Calculated properties

With DFT-r2SCAN, we obtain for amorphous Sn55In45 oxide (remark: a learned potential made the glass) a static dielectric constant of 15.3.

Calculations on amorphous Ge50S34Se16 with DFT-r2SCAN (remark: a learned potential made the glass) yield a static dielectric constant of 17.3.

Calculations on amorphous Zn52Ge30W18 oxide with DFT-r2SCAN (remark: a learned potential made the glass) yield a static dielectric constant of 10.7.

Calculations on amorphous Ti0.92Nb0.08Ox with DFT-r2SCAN (remark: a learned potential made the glass) yield a static dielectric constant of 30.7.

Calculations on amorphous Al0.47Hf0.36W0.17O1.94 with DFT-r2SCAN (remark: a learned potential made the glass) yield a static dielectric constant of 13.7.

With DFT-r2SCAN, we obtain for amorphous Zr64Zn36 oxide (remark: a learned potential made the glass) a static dielectric constant of 21.4.

With DFT-r2SCAN, we obtain for amorphous silicon aluminum oxynitride (Si0.78Al0.22O0.756N0.756) (remark: a learned potential made the glass) a static dielectric constant of 7.61.

With DFT-r2SCAN, we obtain for amorphous silicon oxynitride (SiO1.607N0.262) (remark: a learned potential made the glass) a static dielectric constant of 4.43.

With DFT-r2SCAN, we obtain for amorphous Si66La34 oxide (remark: a learned potential made the glass) a static dielectric constant of 9.75.

With DFT-r2SCAN, we obtain for amorphous silicon aluminum oxynitride (Si0.86Al0.14O0.189N1.161) (remark: a learned potential made the glass) a static dielectric constant of 8.11.

Calculations on amorphous Sn0.5Ge0.25W0.2Si0.05O2.2 with DFT-r2SCAN (remark: a learned potential made the glass) yield a static dielectric constant of 11.7.

Calculations on amorphous HfTiOx (Hf:Ti = 53:47) with DFT-r2SCAN (remark: a learned potential made the glass) yield a static dielectric constant of 23.2.

Calculations on amorphous S0.76Se0.14Si0.1 with DFT-r2SCAN (remark: a learned potential made the glass) yield a static dielectric constant of 4.98.

Calculations on amorphous Zn0.42Ga0.29Ge0.29O1.43 with DFT-r2SCAN (remark: a learned potential made the glass) yield a static dielectric constant of 11.0.

Calculations on amorphous Zn0.71W0.2In0.09O1.45 with DFT-r2SCAN (remark: a learned potential made the glass) yield a static dielectric constant of 14.1.

With DFT-r2SCAN, we obtain for amorphous Ti0.75Ba0.25O1.75 (remark: a learned potential made the glass) a static dielectric constant of 22.1.

Calculations on amorphous Ta0.43Ti0.29Hf0.23Zr0.05O2.21 with DFT-r2SCAN (remark: a learned potential made the glass) yield a static dielectric constant of 21.1.

With DFT-r2SCAN, we obtain for amorphous hafnium scandium silicon oxynitride (Hf0.75Sc0.2Si0.05O0.76N0.76) (remark: a learned potential made the glass) a static dielectric constant of 22.7.

Calculations on amorphous Hf0.56Lu0.3Ta0.14O1.92 with DFT-r2SCAN (remark: a learned potential made the glass) yield a static dielectric constant of 18.0.

With DFT-r2SCAN, we obtain for amorphous Al0.46Ca0.25Sr0.22Si0.07O1.3 (remark: a learned potential made the glass) a static dielectric constant of 10.0.

Calculations on amorphous Ge0.5S0.31Sn0.14Sb0.05 with DFT-r2SCAN (remark: a learned potential made the glass) yield a static dielectric constant of 29.4.

With DFT-r2SCAN, we obtain for amorphous Si66B34 oxide (remark: a learned potential made the glass) a static dielectric constant of 3.50.

With DFT-r2SCAN, we obtain for amorphous silicon-boron-carbon-nitrogen (35 at.% Si, 11 at.% B, 46 at.% C and 8 at.% N, 2.866 g/cc) (remark: a learned potential made the glass) a static dielectric constant of 13.2.

With DFT-r2SCAN, we obtain for amorphous Si89Zr11 oxynitride with 40% N (remark: a learned potential made the glass) a static dielectric constant of 7.16.